Calculated properties

HSE06 ΔSCF on r2SCAN+rVV10 geometries run on α-cristobalite SiO2(101) with a surface OCH3 density of 4.9 nm⁻², C atom (in CH3; bonded to 3 H, and to C of the surface) of reacted AlMe3 (split into C2H6Al (on O) and C2H6 (with CH3 from the slab, with no bond to the surface)), coverage 0.61 per nm² (remark: its lab check passed, but had no case like this; other products may be lower) finished: BE(C 1s) relative to E_vac of the surface prior to adsorption (single-line experimental calibration) = 289.15 eV
r2SCAN ΔSCF on r2SCAN+rVV10 geometries run on bare monoclinic HfO2(001), C atom (bonded to 3 H and Ga; one of 2 alike) of intact adsorbed GaMe3, coverage 0.95 per nm² (remark: its lab check passed, but had no case like this; the surface is metastable, as it has a lower form) finished: BE(C 1s) relative to E_vac of the surface prior to adsorption (single-line experimental calibration) = 289.07 eV